Simulation summary

Zr (P6₃/mmc), Pd solute by r2SCAN meta-GGA (remark: this method missed its lab check) -> equilibrium activation energy of diffusion as an interstitial, from its most stable site 1.48 eV
tantalum nitride Ta₄N₅ (I4/m), Zr solute, chemical-potential range limited by precipitation of the pure elements or by vacancies forming spontaneously, without other compounds as competing phases by r2SCAN meta-GGA (remark: not checked against measurements) -> equilibrium activation energy of diffusion as an interstitial, from its most stable site (Ta-rich) 5.98 eV, equilibrium activation energy of diffusion as an interstitial, from its most stable site (N-rich) 7.94 eV
zirconium nitride ZrN (Fm3̄m), Re solute, chemical-potential range limited by precipitation of the pure elements or by vacancies forming spontaneously, without other compounds as competing phases by r2SCAN meta-GGA (remark: not checked against measurements) -> equilibrium activation energy of diffusion as an interstitial, from its most stable site (Zr-rich) 6.65 eV, equilibrium activation energy of diffusion as an interstitial, from its most stable site (N-rich) 8.87 eV
ruthenium silicide RuSi (Pm3̄m), Al solute, chemical-potential range limited by precipitation of the pure elements or by vacancies forming spontaneously, without other compounds as competing phases by optB86b-vdW on r2SCAN geometries (remark: not checked against measurements) -> equilibrium activation energy of diffusion as an interstitial, from its most stable site (Ru-rich) 8.47 eV, equilibrium activation energy of diffusion as an interstitial, from its most stable site (Si-rich) 7.87 eV
MoC (P-6m2), dissolved Ni, rich limits set by the pure elements or spontaneous vacancies, ignoring other compounds by PBEsol on r2SCAN geometries (remark: not checked against measurements) -> equilibrium activation energy of diffusion as an interstitial, from its most stable site (Mo-rich) 4.38 eV, equilibrium activation energy of diffusion as an interstitial, from its most stable site (C-rich) 4.83 eV
tantalum carbide TaC (Fm3̄m), Na solute, chemical-potential range limited by precipitation of the pure elements or by vacancies forming spontaneously, without other compounds as competing phases by optB86b-vdW on r2SCAN geometries (remark: not checked against measurements) -> equilibrium activation energy of diffusion as an interstitial, from its most stable site (Ta-rich) 9.60 eV, equilibrium activation energy of diffusion as an interstitial, from its most stable site (C-rich) 10.19 eV
nickel silicide NiSi₂ (Fm3̄m), Ti solute, chemical-potential range limited by precipitation of the pure elements or by vacancies forming spontaneously, without other compounds as competing phases by r2SCAN meta-GGA (remark: not checked against measurements; this route is in doubt) -> equilibrium activation energy of diffusion as an interstitial, from its most stable site (Ni-rich) 5.40 eV, equilibrium activation energy of diffusion as an interstitial, from its most stable site (Si-rich) 5.23 eV
molybdenum nitride MoN (Pnma), Ta solute, chemical-potential range limited by precipitation of the pure elements or by vacancies forming spontaneously, without other compounds as competing phases by r2SCAN meta-GGA (remark: not checked against measurements; the perfect host can distort, which makes this less sure; this route is in doubt) -> equilibrium activation energy of diffusion as an interstitial, from its most stable site (Mo-rich) 10.68 eV, equilibrium activation energy of diffusion as an interstitial, from its most stable site (N-rich) 11.70 eV